Task: estimate the r²SCAN+rVV10 result for monolayer PdSe2 stacked on monolayer ZrS2.
Answer: adhesion energy 14.1 meV/Å², vertical distance between the layers 3.21 Å and interface dipole -0.146 eV

Q: What does r²SCAN+rVV10 give for cubic CaSe (100)/cubic GeTe (100)?
A: The work of separation is 0.669 J m⁻², the closest atomic contact across the interface is 3.03 Å and the interface dipole is -0.858 eV.